Task: estimate the PBE0 result for La2Mo3S12 in P-421m.
Answer: E_g (PBE0) 2.38 eV

Task: estimate the PBE0 result for Ca2ScTaO6 in P2_1/c, No. 14.
Answer: E_g (PBE0) 6.21 eV